Computed values

Within r2SCAN+rVV10, orthorhombic LiTa$_{2}$O$_{5}$ (Pmmn, no. 59) is found to have a density of states N(E) averaged over approximately E$_{F}$ ± 0.4 eV of 0.115 states/eV per atom.